Compound & Symmetry & Method & Energy of mixing from YC2 and LaC2 in the I4/mmm structure [meV/atom] \\
\hline
YLaC$_{4}$ & Cmmm, #65 & RPA@r²SCAN & 50.37 \\